compound	symmetry	method	C11 [GPa]	C12 [GPa]	C13 [GPa]	C33 [GPa]	C44 [GPa]	C66 [GPa]
TbAgTe2	P-421m	r2SCAN+rVV10	69.7	33.6	38.6	64.5	27.4	39.2